Simulation summary

gas-phase abstraction Ir(EtCp)(cod) + CH3 → Ir(cyclo[C(CHCH3)CHCHCHCH])(cod) + CH4, cod: 1,5-cyclooctadiene | PBE0-D3(BJ)//ωB97X-D3(BJ) (remark: the same calculation in ωB97M-V missed its lab check on transition metals' reaction enthalpies) | enthalpy change from reactants to products at 298 K: -69.2 kJ mol⁻¹
one Ag atom on free-standing pristine monolayer h-BN, at 4% biaxial tension | RPBE on r2SCAN+rVV10 geometries (remark: not checked against measurements) | Eb for penetration through the sheet, from the landing site: 8.05 eV
strontium-doped ZrO2, antipolar orthorhombic phase (Pbca), 3.12% of cation sites doped, 1.56% of oxygen sites vacant as compensation, clamped to the polar phase's (111) plane at +1% biaxial strain, in its own lowest orientation, one quasi-random Zr31SrO63 cell | DFT-r2SCAN (remark: not checked against measurements) | theoretical VBM–CBM gap (counting any defect levels): 4.20 eV
gas-phase reaction CHI3 → CHI2 + I | PBE0-D3(BJ) | C-I bond distance to the departing ligand in the reactant complex: 2.129 Å | total Wiberg-Mayer bond order to the leaving ligand: 0.99 | relaxed bond force constant k_relaxed for the bond that dissociates: 197 N/m | net charge on the dissociating ligand in the undissociated reactant from Bader analysis: 0.13 e | unrelaxed electronic dissociation energy: 241 kJ mol⁻¹
amorphous InGaZnO4 (cooled at 3 K/ps), Ga atom (neighbours O at 1.90, 1.91, 1.94, 1.97 and 1.99 Å; nearest metal Ga at 2.81 Å), defect-free, quenched sample 8 | r2SCAN ΔSCF (remark: not checked against measurements; a learned potential made the glass) | Ga 2p core-level binding energy shift relative to the Ga average in the defect-free film: -0.12 eV
amorphous In-Ga-Zn oxide (In:Ga:Zn = 3:1:1), In atom (bonded to 6 O at 2.09 to 2.36 Å), defect-free, quenched sample 4 | HSE06 on r2SCAN geometries (remark: such values missed their lab check, which had only other elements; a learned potential made the glass) | indium-115 quadrupolar coupling C_Q: -271 MHz
reaction 2 Co(acac)2(g) + 1/2 Si2Cl6(g) + 31/2 H2(g) → Co2Si(s) + 10 C2H4(g) + 3 HCl(g) + 8 H2O(g), acac: acetylacetonate | ωB97M-V with measured sublimation enthalpies and rev-vdW-DF2's formation energy of the solid (remark: this method missed its lab check) | reaction enthalpy ΔH at T = 298 K: 1.83 eV
β-Si3N4(0001) with 6.0 × 10¹⁴ cm⁻² OH and 6.0 × 10¹⁴ cm⁻² NH, pyridine adsorbed, 1.50 nm² cell, gas at 10 Pa | transition-state theory on r2SCAN+rVV10 (remark: not checked against measurements; the slab has a lower form) | log10(equilibrium coverage) of the molecularly adsorbed species at 250 °C, as a fraction of sites and with reactions neglected: -5.2
gas-phase reaction HfI4 + Si(OH)2(OSiH3)2 → Hf(OSi(OH)(OSiH3)2)I3 + HI, second reactant: a molecular model of a geminal silanol; surface modeled: silica | ωB97X-D3(BJ) (remark: the new group bends back onto the metal, which a surface may not allow) | length of the newly formed Hf–O bond in the first product: 1.96 Å | MBO of the newly formed Hf–O bond in product 1: 1.03 | q_Hf (Hirshfeld, product 1): 0.52 e
methylated amorphous SiO2 (a model of SiOCH), with 2.8 Si-CH3 and 1.4 OH per nm², reaction O-H* + SiMe3Cl → O-SiMe3* + HCl (SiMe3Cl = chlorotrimethylsilane), 1.45 nm² cell | rev-vdW-DF2//r2SCAN+rVV10 (remark: not checked against measurements; one patch of a glass that a learned potential made; the slab may have a lower form) | final-state energy with products adsorbed, relative to reactants at infinite separation: -0.60 eV | overall reaction energy, separated reactants to separated products: -0.28 eV | desorption energy E_des of the gas-phase product: 0.32 eV
(10-14) surface of NiCl2, reaction NiH2* → Ni vacancy + NiH2(g) at a top Ni atom (originally bonded to 5 Cl), 1.44 nm² cell | rev-vdW-DF2//r2SCAN+rVV10 (remark: not checked against measurements; another spin state is close in energy; includes a rearrangement of the surface; its electronic state is in doubt) | desorption energy of the volatile etch product: 3.87 eV
reaction Ru(dmpd)2* → Ru(CH3C(CH2)CHC(CH2)CH2)(dmpd)* + H* on Ru(10-15), dmpd: 2,4-dimethylpentadienyl | r2SCAN+rVV10//rev-vdW-DF2 (remark: the same calculation in rev-vdW-DF2 missed its lab check) | activation energy (Ea) relative to the adsorbed reactant state: 0.68 eV | energy of the activated complex relative to the reactant in the gas phase: -4.66 eV
P2 Zr1 (Pnma), r2SCAN structure, axes b < a < c | PBEsol + Boltzmann transport with a constant mean free path (remark: not checked against measurements) | [ρ(B) − ρ(0)]/ρ(0) (orbital, B ⊥ J, mean of three axes, Bλ = 100 T nm): 2.4 % | [ρ(B) − ρ(0)]/ρ(0) (orbital, B ⊥ J, mean of three axes, Bλ = 1000 T nm): 92 % | longitudinal orbital MR (three-axis average, field × mean free path = 100 T nm): 0.91 % | longitudinal orbital MR (three-axis average, field × mean free path = 1000 T nm): 25 %
monoclinic P21/c-phase HfO2 containing Si on 6.25% of the cation sites, with the dopants filling one cation plane and then the adjacent one, normal to the polar phase's c axis, stress-free, Hf30Si2O64 cell | DFT-HSE06 (remark: not checked against measurements) | average high-frequency dielectric constant ε∞: 4.20
dissociation of adsorbed SiO into adsorbed O and Si on Al/Ir-terminated IrAl(110) | r2SCAN+rVV10//rev-vdW-DF2 (remark: the same calculation in rev-vdW-DF2 missed its lab check; a pose that displaces a surface atom is lower; only an estimate, as no saddle converged) | activation energy (Ea) relative to the adsorbed reactant state: 0.57 eV
pristine (0001) face of the α polymorph of Al2O3, ordered monolayer of the carboxylic acid C7H6O2 (R-COOH → RCOO* + H*, R = phenyl, H* on a surface anion), 5.11 molecules per nm², 2 per cell | BEEF-vdW on rev-vdW-DF2 geometries (remark: this kind of calculation missed its lab check; such changes were mostly too negative) | Φ_coated − Φ_uncoated (step in E_vac at zero band bending): -1.64 eV
non-crystalline In-Zn oxide of metal composition In:Zn = 1:2, O atom (bonded to 2 In and 2 Zn; 2.46 Å from the defect) at interstitial H (charge -1; as H on metal; nearest metals Zn at 1.6 Å, In at 2.0 Å, Zn at 2.3 Å, Zn at 2.8 Å and In at 3.3 Å) | DFT-r2SCAN (remark: such values missed their lab check; a learned potential made the glass; usually not the lowest form at this charge) | C_Q (e²qQ/h) of ¹⁷O: 1.83 MHz | electric field gradient asymmetry parameter: 0.49
Hg2 Sr3 (P4/mbm), r2SCAN structure | r2SCAN + Boltzmann transport with a constant mean free path (remark: this method missed its lab check; a lower, magnetic state may exist; the mean Hall coefficient's sign depends on the scattering that is assumed; the bands' parts of the mean Hall coefficient nearly cancel, so unequal scattering could change even its sign) | ordinary Hall coefficient R0 at 295 K in a weak field parallel to a (negative for electron-like carriers): -3.99 ×10⁻¹⁰ m³/C | RH (ordinary, B → 0, B ∥ c, T = 295 K, negative if electron-like): 2.80 ×10⁻¹⁰ m³/C | ordinary Hall coefficient R0 in the weak-field limit at 295 K, averaged over directions (negative for electron-like carriers): -1.73 ×10⁻¹⁰ m³/C
O vacancy with added N near the amorphous Al2O3/amorphous InGa3Zn2O8 interface, 1.1 Å into the amorphous InGa3Zn2O8 from interface 1 | DFT-HSE06 (remark: one site in one model; this method missed its lab check) | isotropic HFCC (14N) of the atom with the largest spin population, charge state +2: 32.3 MHz
amorphous In-Ga-Zn oxide (In:Ga:Zn = 2:2:1), O atom (bonded to 2 In, 1 Ga and 1 Zn; 3.23 Å from the defect) at interstitial H (charge -1; as a hydroxyl; nearest metals Ga at 2.3 Å, In at 2.6 Å, In at 2.7 Å, Ga at 2.7 Å and In at 2.9 Å) | DFT-r2SCAN (remark: such values missed their lab check; a learned potential made the glass; the structure isn't a minimum in HSE06; metals trap two of the electrons, and in HSE06 such forms are almost never as stable as charge +1) | C_Q (e²qQ/h) of ¹⁷O: 2.33 MHz | electric field gradient asymmetry parameter: 0.13
slab model of the orthorhombic Pca21 ZrO2 (100) surface (free-standing, 6 cation layers), polar axis c, with 1 HF taken up on each face per 26 Å² cell | r2SCAN+rVV10 (remark: not checked against measurements) | interlayer separation Δz between cation planes 1 and 2 (plane 1 at the surface, two-face average): 2.648 Å | interlayer separation Δz between cation planes 2 and 3 (plane 1 at the surface, two-face average): 2.644 Å | interlayer separation Δz between cation planes 3 and 4 (plane 1 at the surface, two-face average): 2.643 Å
antiparallel-stacked ZrSe2 bilayer (interlayer sliding, AbC AcB → AbC BaC), at +2% biaxial strain, sites lettered from the bottom, anions in capitals | DFT (LDA) (remark: not checked against measurements) | shear domain wall energy (Frenkel-Kontorova model): 0.594 eV/nm | tensile domain wall energy γDW from the Frenkel-Kontorova model: 0.912 eV/nm | Frenkel–Kontorova soliton width for a tensile wall: 6.81 nm
gas-phase dissociation CoCl2(OH)⁺ (rearranged) → CoCl2 + OH⁺ | ωB97M-V//ωB97X-D3(BJ) (remark: not checked against measurements; unsure, as CCSD(T) disagrees) | dissociation energy at 0 K: 4.34 eV
Ga-doped 3C-SiC (F-43m, 7.6×10²⁰ cm⁻³, 1.56% of Si sites substituted), periodic array of neutral dopants, at the undoped r2SCAN lattice, no spin-orbit coupling | TASK on r2SCAN geometries (remark: the same calculation in HSE06 missed its lab check) | theoretical band gap change of the undoped host at the same hole concentration in a jellium background: 0.021 eV | optical effective mass of the undoped host with the same number of holes in a jellium background: 0.655 mₑ | unscreened free-carrier plasma energy of the dopant-free host under p-type jellium doping to the same carrier concentration: 1.26 eV
aqueous [V(OH)(H2O)5]²⁺, octahedral, triplet | ωB97M-V/SMD//B3LYP-D4 with 12 explicit outer waters | mean sum of IAO partial charges on the outer water molecules: 0.67 e
monoclinic HfO2 (P21/c), point defect P_{O}, on the O site with 3 Hf neighbours at a mean 2.08 Å, net spin 0 μB at charge +1 and 1 μB at charge 0 | DFT-r2SCAN (remark: it has rearranged away from the named sites; a lower electronic state was found; one charge is never the lowest (negative U); the host also self-traps holes; such values missed their lab check) | emission FWHM at 0 K for hole capture in charge state 0: 0.43 eV
Sc-for-Li substitution at a (11-20)-plane 180° domain wall in the R3c phase of LiNbO3, the Y wall, charge +2, defect at (0.25, 0.25, 0.25) of the non-polar parent's rhombohedral cell, one defect per 82 Å² of wall | r2SCAN+rVV10 (remark: not checked against measurements; uncorrected for its images' field, which can attract the wall) | easier-direction activation barrier for a domain-wall step across the defect: 0.613 eV | energy barrier for the domain wall to step through the defect in the harder direction: 0.654 eV | ΔE_barrier for the DW to pass the defect, overall, easier direction: 0.720 eV | overall activation energy for the domain wall to cross the defect, harder direction: 0.730 eV
gas-phase dissociative ionization e⁻ + Hdmap → (CH3)2NCH2CHCH3⁺ (rearranged) + OH + 2 e⁻, parent molecule: 1-dimethylamino-2-propanol | B2GP-PLYP-D3(BJ)//ωB97X-D3(BJ) (remark: this method's mean absolute error is over its lab check's limit) | thermodynamic energy threshold E_thr at 0 K: 8.77 eV
alpha-quartz GeO2, point defect B_{Ge}, charge 0, spin 1/2, about C1 symmetry, nucleus: O with 2 Ge at 1.74 to 1.75 Å, 2.89 Å from the atom with the most spin | DFT-HSE06 | ¹⁷O A-tensor eigenvalue of smallest magnitude: -3.79 MHz | ¹⁷O principal hyperfine coupling constant (middle by magnitude): -3.82 MHz | ¹⁷O A-tensor eigenvalue of largest magnitude: -10.1 MHz | core-polarisation term of the isotropic ¹⁷O HFCC: 1.38 MHz
Hf(CH3)Cp adsorbed on Hf/N-terminated HfN(100) | rev-vdW-DF2 (remark: the program warned about an electronic state) | total net Bader charge summed over the adsorbate atoms: -0.15 e | ΔΦ_ads at an area of 1.03 nm² per adsorbate: 0.14 eV | maximum harmonic vibrational wavenumber of the adsorbate: 3150 cm^-1
tetragonal (P42/nmc) phase of HfO2 doped with Ca on 3.12% of cation sites, with 1.56% of the O sites vacant for charge compensation, clamped to the polar phase's (001) plane at -1% biaxial strain, in its own lowest orientation, one quasi-random Hf31CaO63 cell | HSE06 on r2SCAN+rVV10 geometries (remark: not checked against measurements) | E_HOMO − E_HOMO(polar Pca2_1 film), anion-aligned: -0.03 eV | CBO with respect to the polar Pca21 film, aligned at the anions: 0.55 eV
Ir (Fm-3m), Au substituting for Ir at the unstable stacking fault for 1/6[11-2] slip on (111) | DFT-r2SCAN | Bader charge of Au at the site nearest the fault plane: -0.13 e | distance between gold and its closest atom, for Au on the site nearest the fault plane: 2.723 Å | Bader charge of Au far from the fault: -0.12 e | shortest bond length of Au in the bulk-like region away from the fault: 2.76 Å | relaxation volume Ω_rel in the bulk-like region distant from the fault: 2.9 Å³